| Formula | Space group | System | Method | Remark | Result |
|---|---|---|---|---|---|
| wurtzite aluminum nitride | - | Mn_Al center, charge -1, spin 5/2, about C3v symmetry, nucleus: Al with 4 N at 1.84 to 1.91 Å, 3.12 Å from the atom with the most spin, mean of 6 alike | r²SCAN on HSE06 geometries | the isotropic part lacks core polarization | ²⁷Al Fermi contact coupling A_iso 3.15 MHz; ²⁷Al anisotropic hyperfine constant b (A∥ = a + 2b) 0.58 MHz |
| amorphous SiO2 (1.4 free OH nm⁻²) | - | one impact of a neutral 5 eV Cl atom, incident along the normal, aimed at a point 0.1 Å from the highest Si atom, on a line that passes 1.28 Å from O at the top and 1.96 Å from H 0.1 Å above the top, slab at 0 K, depths below the host's highest atom, negative above it | r²SCAN molecular dynamics | the total energy wasn't well conserved; one trajectory, not a mean; a learned potential made the glass | slab KE at t = 118.3 fs 1.90 eV; slab KE at t = 158.6 fs 2.48 eV; slab KE at t = 239.6 fs 2.40 eV; slab KE at t = 280.1 fs 2.19 eV; slab KE at t = 320.6 fs 2.21 eV; slab KE at t = 401.6 fs 1.68 eV |
| hydroxylated anatase TiO2(001) surface (4.7 terminal OH/nm²) | - | Al atom (in AlCl2; bonded to 2 Cl, and to 2 O of the surface) of the adsorbed product of the step O-H* + AlCl3 → O-AlCl2* + HCl, coverage 0.78 per nm² | HSE06 ΔSCF on r²SCAN+rVV10 geometries | not checked against measurements; the real surface's full reconstruction is left out; the product may have lower forms | XPS chemical shift of Al 2p3/2 vs. Al bonded to 3 Cl in AlCl3(g) -2.74 eV |
| Si(110), with one H on each top Si atom | - | etch step (*Si)(*SiH)2Si• + F2(g) → (*Si)(*SiH)2SiF + F(g) (the dangling bond taking F from F2), 1.25 nm² cell | HSE06-D3(BJ)//r²SCAN+rVV10 with a ωB97M-V cluster correction | r2SCAN+rVV10 missed its lab check on barriers; no saddle was found; other bonds change too; semilocal DFT tends to lower or remove radicals' barriers | max(E_later − E_earlier) over all pairs of states on the reaction pathway, desorption included 3.60 eV |
| hexagonal cadmium sulphide | - | Be_Cd center, in the growth that favours it most, with chemical potentials relative to the elements of -0.9 eV for Be and 0 eV for Cd | r²SCAN+rVV10 with HSE06 band edges | not checked against measurements | charge-state +2 formation energy (EF at the VB maximum) 0.91 eV; charge-state 0 formation energy (EF at the VB maximum) 0.50 eV; formation energy (EF = Eg/2) 0.50 eV |
| Ag solute at the Σ7(0001) twist GB in hcp Ru | - | substituting for Ru, 2.26 solute atoms per nm² | PBEsol + Landauer transport | the same calculation in r2SCAN missed its lab check on pure metals' clean boundaries; the solute changed the boundary's structure; may not be converged | change in specific resistance relative to the clean grain boundary 0.052 fΩ m²; Sharvin-corrected specific resistance 0.677 fΩ m²; average reflection probability R 53.2 %; Landauer conductance divided by cross-sectional area 0.7853 ×10¹⁵ S/m² |
| amorphous In-Ga-Zn oxide (In:Ga:Zn = 1:1:2) | - | Zn atom (bonded to 4 O at 1.91 to 2.01 Å), defect-free, quenched sample 8 | HSE06 on r²SCAN geometries | such values missed their lab check; a learned potential made the glass | ⁶⁷Zn NMR quadrupolar coupling parameter C_Q 43.3 MHz |
| trigonal V2N (divanadium nitride) | #162 | vacancy-assisted Sb migration, on V's site, paired with a vacancy of V, rich limits set by the pure elements or spontaneous vacancies, ignoring other compounds | r2SCAN | this method missed its lab check; diffusion in real samples may be far faster | activation energy for diffusion including vacancy formation in the vanadium-rich limit 4.74 eV; activation energy for diffusion including vacancy formation in the nitrogen-rich limit 3.10 eV |
| Si0.5Ge0.5(100)-(2×1), with one H on each dimer atom | - | Zr atom (in C9H17N2Zr; bonded to 2 N and 5 C, and to Si of the surface) of the adsorbed product of the step Si-H* + ZrCp(NMe2)3 → Si-Zr(C5H5)(NMe2)2* + HNMe2, coverage 0.82 per nm² | r²SCAN ΔSCF on r²SCAN+rVV10 geometries | not checked against measurements; one random arrangement of the alloy; the product may have lower forms; less sure for a transition metal in a compound | core-electron binding-energy shift, Zr 3d5/2, relative to Zr bonded to 3 N and 5 C in ZrCp(NMe2)3 gas -0.30 eV; initial-state part of the Zr 3d5/2 shift (relative to Zr bonded to 3 N and 5 C in gaseous ZrCp(NMe2)3) 1.18 eV; final-state (screening) part of the Zr 3d5/2 shift (relative to Zr bonded to 3 N and 5 C in gaseous ZrCp(NMe2)3) -1.48 eV |
| acac-release step BH2OC(CH3)(CHC(CH3)(O))* ⟶ acac* + BH2* at the Mo(110) surface | - | acac: acetylacetonate | harmonic transition-state theory on RPBE//rev-vdW-DF2 | a lower, chelated state may have been missed | log10(k1/s⁻¹), forward step, T = 200 °C 8.5; log10(k1/s⁻¹), forward step, T = 300 °C 9.4; log10(k1/s⁻¹), forward step, T = 400 °C 10.1 |
| a-In-Zn-O (cation ratio In:Zn = 5:1) | - | O atom (neighbours In at 2.12 Å (which has 5 O), In at 2.19 Å (4 O), In at 2.33 Å (5 O), Zn at 2.37 Å (4 O); 2.43 Å from the defect) at an O vacancy (charge +2; the missing O was bonded to 3 In; nearest metals In at 2.3 Å, In at 2.5 Å, In at 2.8 Å, In at 3.2 Å and In at 3.2 Å) | HSE06 on r²SCAN geometries | such values missed their lab check; a learned potential made the glass | C_Q(¹⁷O) 3.05 MHz; asymmetry parameter of the nuclear quadrupole interaction 0.71 |
| reaction Ni(Me-amd)* → Ni* + Me-amd* on Al-terminated NiAl(100) | - | Me-amd: N,N'-dimethylacetamidinate | optB88-vdW//rev-vdW-DF2 | the same calculation in rev-vdW-DF2 missed its lab check; an earlier saddle may be higher | Ea from the adsorbed reactant 0.60 eV |
| S at the coincidence interface of Mo(110) with Ta-terminated WC-type TaN(0001) | - | one solute atom per 1.05 nm², matched at 15:14 surface cells, rotated by 0.4°, TaN strained by 1.4% and -0.7% | r2SCAN | not checked against measurements; an idealized interface, with no sites tried inside the TaN; the host has moments that may be an artifact | ΔE_seg (free surface) for a solute moving from a bulk Mo substitutional site onto the TaN fracture surface, negative if bound -5.48 eV |
| β-phase Si3N4 (0001) surface with areal densities of 6.0 OH/nm² and 6.0 NH/nm² | - | band of the Si-O stretch of OH bonded to Si (one mode per cell) at the reacting site after the step O-H* + SiMe3(NMe2) → O-SiMe3* + HNMe2, 1.5 nm² cell | r²SCAN+rVV10 | not checked against measurements; the product may have lower forms | IR band intensity per simulation cell (electric field along the surface normal) 41 km/mol |
| adsorbed SiCl3N(CH3)2 on the silicon-terminated (210) surface of HfSi (indexed with b < c < a) | - | - | rev-vdW-DF2 | this method missed its lab check | E_ads (negative if bound) -0.93 eV; formation energy with respect to gaseous CH4, NH3, SiH4, HCl and H2 -2.01 eV |
| H-terminated Ge(110) (one H per top Ge atom) with 4.4 H per nm² replaced by Cl | - | removal of one surface atom as GeCl4(g), 1.36 nm² cell | r²SCAN+rVV10 | not checked against measurements; an upper bound | ΔE_rem (minimum over sites found, any ligands supplied by the surface) 5.49 eV |
| a-In-Ga-O (cation ratio In:Ga = 2:1) | - | Ga atom (bonded to 5 O; to 4 O without the defect; 2.42 Å from the defect) at interstitial H (charge -1; as a hydroxyl; nearest metals In at 2.4 Å, Ga at 2.4 Å, In at 2.6 Å, In at 2.6 Å and In at 3.1 Å) | r2SCAN | not checked against measurements; a learned potential made the glass; metals trap two of the electrons, and in HSE06 such forms are almost never as stable as charge +1; includes a lasting rearrangement of the glass; without the cell's charged background, about 0.2 eV higher per unit of positive charge; with the core hole its sign may differ | initial-state Ga 1s core-level binding energy shift relative to the Ga average in the defect-free film 0.23 eV; initial-state contribution to the Ga 1s binding energy shift, referenced to the same atom with no defect present 0.01 eV |
| zinc-blende GaAs | F-43m | Mn on Ga's site, charge 0, spin 2, about C3v symmetry, nucleus: As with 4 Ga at 2.45 to 2.46 Å, 6.2 Å from the atom with the most spin, mean of 3 alike | HSE06 | the isotropic part lacks core polarization; in a test radical the isotropic part was over 25% off the all-electron value | Fermi contact hyperfine constant of ⁷⁵As 3.21 MHz; axial hyperfine interaction parameter b for ⁷⁵As (where A∥ = a + 2b) -2.59 MHz |
| hexagonal indium(III) nitride | - | Hf_In center, charge +1, no free-carrier scattering, 1e20 defects/cm³ | HSE06 (partly with r²SCAN force constants) + T-matrix and Boltzmann transport | the same calculation in r2SCAN missed its lab check on dopants that give free carriers; the defect's scattering is probably a little low | average inverse relaxation time for phonon-defect scattering at 0.5 THz (force-constant change ΔK only) 0.0028 ns⁻¹; average inverse relaxation time for phonon-defect scattering at 1 THz (force-constant change ΔK only) 0.047 ns⁻¹; average inverse relaxation time for phonon-defect scattering at 1.5 THz (force-constant change ΔK only) 0.25 ns⁻¹; average inverse relaxation time for phonon-defect scattering at 2 THz (force-constant change ΔK only) 0.87 ns⁻¹; average inverse relaxation time for phonon-defect scattering at 3 THz (force-constant change ΔK only) 7.7 ns⁻¹; average inverse relaxation time for phonon-defect scattering at 4 THz (force-constant change ΔK only) 22 ns⁻¹ |
| reaction ZrCl4(a) + H(a) → ZrCl3(a) + HCl(a) on Al-terminated (110) D0₂₃-ZrAl3 | - | - | RPBE//rev-vdW-DF2 | this method puts whole depositions too far uphill | reaction energy at infinite separation of the adsorbed species 2.01 eV |
| Hf0.5Zr0.5O2:Sr (Pca2₁, 3.12% cation-site substitution, 1.56% of O sites vacant for charge balance) | - | (001) film at +2% biaxial strain, one quasi-random Zr16Hf15SrO63 cell, uniform polarization reversal with the polar and spacer layers swapping roles | LDA | not checked against measurements | energy difference between the reversed and initial states at fixed dopant positions 14.5 meV per formula unit; Ps = ΔP/2 along the c axis 46.2 μC/cm² |
| single Mo interstitial in amorphous SiOₓ, x = 1.75 | - | charge 0, mean over cells | r2SCAN | the glass is a bond-switching model | N↑ − N↓ at the saddle point of migration 4 μB; nearest-neighbour distance of Mo at the migration saddle point 2.21 angstrom; strain energy of the amorphous host at the migration saddle point 1.55 eV |
| non-crystalline In–Ga–Zn oxide with [In]:[Ga]:[Zn] = 4:1:1 | - | O atom (neighbours Ga at 1.86 Å (which has 5 O), Ga at 1.89 Å (5 O), In at 2.23 Å (6 O), In at 2.29 Å (6 O)), defect-free, quenched sample 1, 1 eV broadening, energy scale calibrated to ZnO's measured peak | r²SCAN with a full core hole | not checked against measurements; a learned potential made the glass | O K-edge absorption cross section at the 1st of 2 peaks 1.07 Mb; peak absorption cross section at the oxygen K edge (2nd peak out of 2) 1.06 Mb |
| substrate-free Hf0.5Zr0.5O2 film 8 cation layers thick, cut parallel to the (210) plane of the antipolar Pbca crystal | - | indexed on a 10.0 × 5.2 × 5.1 Å cell, Hf and Zr in alternate planes, with 6 H2O taken up on each face per 73 Å² cell | r²SCAN+rVV10 | not checked against measurements; sensitive to the arrangement of H | magnitude of the vacuum-level step across the film 0.16 eV; ionisation energy change ΔIE from the bare film (bulk band-edge reference, two-face average) 0.07 eV |